Computed values

| formula | symmetry | theory | remark | E_f [eV/atom] |
|---|---|---|---|---|
| LaRuGeN | P4/nmm | PET-OMat-S (machine-learned potential) | - | -0.8 |
| NbHfSi2CGe3 | Cm | DFT (PBEsol) | - | 0.0 |
| MoHfW2S8 | P3m1 | rev-vdW-DF2 | doubtful: it includes the strain energy of another functional's geometry | -1.1 |
| PdNi2Pt6Co3 | P-1 | hybrid DFT (HSE06) | - | -0.4 |